DFT results

amorphous 1:1:2 indium-gallium-zinc oxide, random O atom, defect-free; LAK with a full core hole on r²SCAN geometries (remark: such values missed their lab check; a learned potential made the glass); O K-edge centroid scatter (1σ, 64 sites): 0.23 eV; centroid of the O K-edge X-ray absorption spectrum from 528 to 548 eV, broadened by 1 eV, aligned to the experimental peak of ZnO and averaged over the 5 O sites coordinated by 2 Ga and 1 Zn: 538.67 eV; centroid of the O K-edge X-ray absorption spectrum from 528 to 548 eV, broadened by 1 eV, aligned to the experimental peak of ZnO and averaged over the 3 O sites coordinated by 1 Ga and 3 Zn: 538.76 eV; site-averaged O K-edge XANES centroid for O coordinated by 2 In + 1 Ga + 1 Zn (5 sites, range 528–548 eV, broadening 1 eV, aligned to the experimental ZnO peak): 538.54 eV; centroid of the O K-edge X-ray absorption spectrum from 528 to 548 eV, broadened by 1 eV, aligned to the experimental peak of ZnO and averaged over the 6 O sites coordinated by 2 In and 2 Zn: 538.47 eV